{"formula": "the reaction NH3* → NH2* + H* on Mo(321) precovered with 3.6 N(CH3)2 per nm²", "case": "1.11 nm² cell", "xc": "harmonic transition-state theory on optB88-vdW//rev-vdW-DF2", "remark": "the same calculation in rev-vdW-DF2 missed its lab check on clean surfaces' barriers; any barrier to entering the layer is left out", "log10 of the reaction probability per collision from the gas (300 °C, if the layer doesn't block it)": -2.1}
{"formula": "reaction Ru(EtCp)(dmpd)* → Ru(EtCp)* + dmpd* on Ru(0001) precovered with 7.5 CO per nm²", "case": "1.59 nm² cell, dmpd: 2,4-dimethylpentadienyl", "xc": "harmonic transition-state theory on RPBE//rev-vdW-DF2", "remark": "the barrier may be too high, as the path starts above the reactants' lowest state; any barrier to entering the layer is left out; DFT didn't follow the whole path; may be too fast, as any rise to the separated fragments isn't counted", "log10 of the reaction probability per collision from the gas (300 °C, if the layer doesn't block it)": -41.4}
{"formula": "reaction Ir(cod)(Cp)* → Ir(Cp)* + cod* on Ir(111) precovered with 7.4 O per nm²", "case": "1.61 nm² cell, cod: 1,5-cyclooctadiene", "xc": "harmonic transition-state theory on rev-vdW-DF2", "remark": "this method missed its lab check on clean surfaces' barriers; any barrier to entering the layer is left out; DFT didn't follow the whole path; may be too fast, as any rise to the separated fragments isn't counted", "log10 of the reaction probability per collision from the gas (300 °C, if the layer doesn't block it)": -4.9}
{"formula": "SiCl4(ads) → SiCl3(ads) + Cl(ads) on tetragonal MoSi2(112) (Si termination, Si precoverage 16.9 nm⁻²)", "case": "periodic surface cell of 1.24 square nanometres", "xc": "harmonic transition-state theory on r²SCAN+rVV10//rev-vdW-DF2", "remark": "the same calculation in rev-vdW-DF2 missed its lab check on clean surfaces' barriers; the layer has a lower arrangement that the search missed; the surface itself rearranges; counts from the reactant's rearranged layer; DFT didn't follow the whole path; may be too fast, as any rise to the separated fragments isn't counted", "log10 of the reaction probability per collision from the gas (300 °C)": -3.8}